Task: estimate the GGA-PBEsol result for GeSi2O6 [C2].
Answer: theoretical largest gap near EF 4.838 eV and theoretical E_LUMO − E_HOMO 4.838 eV

Task: estimate the HSE06@PBE result for a neutral Se-on-S antisite (site 2 of 2) in Zn6S2Se3Te [P3m1] (36-atom cell) (remark: doubtful).
Answer: theoretical largest gap near EF 1.264 eV

Task: estimate the GGA-PBE result for rock-salt strontia.
Answer: theoretical largest gap near EF 3.335 eV and theoretical E_LUMO − E_HOMO 3.335 eV
As measured, SrO (Fm-3m) has a band gap of 5.8 eV.

Task: estimate the HSE06@PBE result for Cd₃Se₂Te [P3m1].
Answer: theoretical largest gap near EF 0.853 eV and theoretical E_LUMO − E_HOMO 0.853 eV

Task: estimate the PBE+D3(BJ) result for a Nb substitutional on Mo in MoWSSe₃ [P3m1] (1 in 4) (remark: doubtful).
Answer: theoretical largest gap near EF 0.596 eV

Task: estimate the GGA-PBEsol result for Zn₄Cd₂S₅Se [P3m1].
Answer: theoretical largest gap near EF 0.570 eV and theoretical E_LUMO − E_HOMO 0.570 eV

Task: estimate the r²SCAN0 result for the neutral Te vacancy (site 1 of 5) in ordered Sb₂Te₂.₅Se₀.₅ [P1] (30-atom cell).
Answer: theoretical largest gap near EF 1.109 eV and theoretical E_LUMO − E_HOMO 1.109 eV

Q: What does SCAN give for t-zirconium oxide?
A: The theoretical largest gap near EF is 4.565 eV and the theoretical E_LUMO − E_HOMO is 4.565 eV.
Measurements on it find a band gap of 5.8 eV (tetragonal).